BaCaZnN2 in Cmcm, #63 by MACE-MPA-0 (machine-learned potential) (remark: doubtful: the cell and its end members may not have kept one structure) -> formation energy referenced to the I4/mmm phases of Ca2ZnN2 and Ba2ZnN2 89.60 meV atom⁻¹